HSE06 ΔSCF on r2SCAN geometries gives an In atom (with a share of the trapped electrons; neighbours O at 2.13, 2.25, 2.29 and 2.64 Å; nearest metal In at 2.85 Å; 1.93 Å from the defect) at an O vacancy holding one H (charge -1; as H on metal; the missing O was bonded to 2 In and 1 Ga; nearest metals In at 1.9 Å, Ga at 1.9 Å, In at 2.1 Å, Zn at 3.9 Å and Zn at 3.9 Å) in InGaZnO4 in a low-density amorphous state at 5.53 g/cm³ (remark: not checked against measurements; a learned potential made the glass; metals trap two of the electrons, and in HSE06 such forms are almost never as stable as charge +1; without the cell's charged background, about 0.2 eV higher per unit of positive charge) an In 3d chemical shift in binding energy, referenced to the average of all In sites in the defect-free film of -0.16 eV. HSE06 ΔSCF predicts that an In atom (bonded to 6 O at 2.06 to 2.34 Å; 5.2 Å into the amorphous InGa3Zn2O8 from the interface) in a stack of a-Al2O3 on a-InGa3Zn2O8 (remark: atoms' shifts narrowly missed their lab check; one small model of the interface) has an In 3d chemical shift from the average binding energy in the bulk-like region of the amorphous InGa3Zn2O8 of -0.37 eV. r2SCAN ΔSCF predicts that an In atom (neighbours O at 2.18, 2.18, 2.19, 2.19 and 2.20 Å; H at 1.89 Å; nearest metal Ga at 2.97 Å; 1.89 Å from the defect) at an O vacancy holding two H (charge 0; as two H on metals; the missing O was bonded to 3 In; nearest metals In at 1.9 Å, In at 2.2 Å, In at 2.3 Å, Zn at 2.9 Å and Zn at 3.2 Å) in amorphous indium gallium zinc oxide with an atomic ratio of In:Ga:Zn = 4:2:3 (remark: not checked against measurements; a learned potential made the glass) has an In 3d chemical shift in binding energy, referenced to the average of all In sites in the defect-free film of -0.10 eV. HSE06 ΔSCF on r2SCAN geometries gives an In atom (neighbours O at 2.11, 2.12, 2.13, 2.15 and 2.29 Å; nearest metal In at 3.18 Å) in amorphous indium gallium zinc oxide with an atomic ratio of In:Ga:Zn = 5:1:3 (quenched, defect-free, sample ID 4) (remark: not checked against measurements; a learned potential made the glass) an In 3d chemical shift in binding energy, referenced to the average of all In sites in the defect-free film of 0.43 eV. HSE06 ΔSCF on r2SCAN geometries gives an In atom (with a share of the trapped electrons; neighbours O at 2.14, 2.16, 2.21 and 2.36 Å; nearest metal In at 2.69 Å; 2.25 Å from the defect) at an O vacancy holding one H (charge -1; as H on metal; the missing O was bonded to 3 In; nearest metals In at 2.1 Å, In at 2.2 Å, In at 2.3 Å, In at 2.6 Å and In at 3.6 Å) in amorphous indium gallium zinc oxide with an atomic ratio of In:Ga:Zn = 10:1:1 (remark: not checked against measurements; a learned potential made the glass; it may ionize in a larger cell; metals trap two of the electrons, and in HSE06 such forms are almost never as stable as charge +1; without the cell's charged background, about 0.2 eV higher per unit of positive charge) an In 3d chemical shift in binding energy, referenced to the average of all In sites in the defect-free film of -0.44 eV. HSE06 ΔSCF on r2SCAN geometries gives a vacancy of In next to interstitial H in zinc-blende InP in F-43m (charge -2, atom: In with 4 P at 2.52 to 2.60 Å, 4.1 Å from the defect) (remark: such values missed their lab check, which had only other elements; one k-point can split like atoms by about 0.3 eV) a binding-energy shift of the In 3d photoemission peak from its position in the defect-free material of -0.66 eV. HSE06 ΔSCF on r2SCAN geometries predicts that an In atom (neighbours O at 2.04, 2.16, 2.24, 2.28 and 2.39 Å; nearest metal Zn at 3.24 Å; 3.01 Å from the defect) at interstitial H (charge +1; as a hydroxyl; nearest metals Ga at 2.6 Å, In at 2.6 Å, Ga at 2.7 Å, In at 2.8 Å and In at 3.0 Å) in amorphous indium gallium zinc oxide with an atomic ratio of In:Ga:Zn = 2:3:1 (remark: not checked against measurements; a learned potential made the glass; without the cell's charged background, about 0.2 eV higher per unit of positive charge) has an In 3d chemical shift in binding energy, referenced to the average of all In sites in the defect-free film of 0.71 eV. HSE06 ΔSCF on r2SCAN geometries predicts that an In atom (neighbours O at 2.03, 2.08, 2.10, 2.16 and 2.49 Å; nearest metal Zn at 3.25 Å) in amorphous indium gallium zinc oxide with an atomic ratio of In:Ga:Zn = 3:1:2 (quenched, defect-free, sample ID 3) (remark: not checked against measurements; a learned potential made the glass) has an In 3d chemical shift in binding energy, referenced to the average of all In sites in the defect-free film of -0.14 eV. r2SCAN ΔSCF gives an In atom (neighbours O at 2.08, 2.17, 2.18, 2.25, 2.27 and 2.36 Å; nearest metal Ga at 3.17 Å) in amorphous In-Ga mixed oxide with a molar In-to-Ga ratio of 1:2 (quenched, defect-free, sample ID 1) (remark: not checked against measurements; a learned potential made the glass) an In 3d chemical shift in binding energy, referenced to the average of all In sites in the defect-free film of 0.30 eV. HSE06 ΔSCF on r2SCAN geometries gives an In atom (with a share of the trapped electrons; neighbours O at 2.13, 2.21, 2.27 and 2.27 Å; nearest metal In at 2.72 Å; 5.64 Å from the defect) at interstitial H (charge -1; as a hydroxyl; nearest metals In at 2.6 Å, In at 2.6 Å, In at 2.6 Å, In at 2.8 Å and In at 3.1 Å) in amorphous In-Ga mixed oxide with a molar In-to-Ga ratio of 3:1 (remark: not checked against measurements; a learned potential made the glass; it may ionize in a larger cell; metals trap two of the electrons, and in HSE06 such forms are almost never as stable as charge +1; includes a lasting rearrangement of the glass; without the cell's charged background, about 0.2 eV higher per unit of positive charge) an In 3d chemical shift in binding energy, referenced to the average of all In sites in the defect-free film of -0.94 eV. HSE06 ΔSCF predicts that an In atom (bonded to 5 O at 1.99 to 2.34 Å; 2.9 Å from the defect's centre; 0.5 Å into the amorphous SiO2 from the interface) at an O vacancy with added Cl (charge +1; 0.6 Å into the amorphous InGaZnO4 from the interface) in a stack of a-SiO2 on a-InGaZnO4 (remark: atoms' shifts narrowly missed their lab check; one small model of the interface; includes a wider rearrangement of the stack; includes this model's interface dipole) has a ΔE_B(In 3d) referenced to the average line position inside the a-InGaZnO4 layer without the defect of 0.50 eV. HSE06 ΔSCF on r2SCAN geometries predicts that an In atom (neighbours O at 2.10, 2.12, 2.13, 2.15, 2.33 and 2.51 Å; nearest metal Ga at 3.09 Å; 3.2 Å from the defect) at interstitial H (charge +1; as a hydroxyl; nearest metals Ga at 2.4 Å, In at 2.6 Å, In at 2.6 Å, In at 2.9 Å and Ga at 3.2 Å) in amorphous indium gallium zinc oxide with an atomic ratio of In:Ga:Zn = 4:1:1 (remark: not checked against measurements; a learned potential made the glass; without the cell's charged background, about 0.2 eV higher per unit of positive charge) has an In 3d chemical shift in binding energy, referenced to the average of all In sites in the defect-free film of 0.21 eV.